Calculations on a free-standing (001) film of 3 cation layers cut from monoclinic (P21/c) HfO2 (bare) with one-shot HSE06 on r²SCAN+rVV10 orbitals and geometries (remark: not checked against measurements; it may have no barrier to the lower form; only metastable; the k-mesh can miss a band edge) yield an electron affinity (from the bulk band edge, face with the higher vacuum level) of 2.84 eV and an electron affinity (from the bulk band edge, face with the lower vacuum level) of 2.60 eV.